DFT results

amorphous phase of InGaZnO4 (3 K/ps quench), O atom (bonded to 2 In and 1 Zn; 3.84 Å from the defect) at an O vacancy (charge +2; the missing O was bonded to 2 In and 1 Zn; nearest metals In at 2.2 Å, Zn at 2.5 Å, Ga at 2.9 Å, In at 3.4 Å and Zn at 3.5 Å)
functional: r²SCAN
remark: such values missed their lab check; a learned potential made the glass
C_Q(¹⁷O): 5.51 MHz
η (EFG): 0.38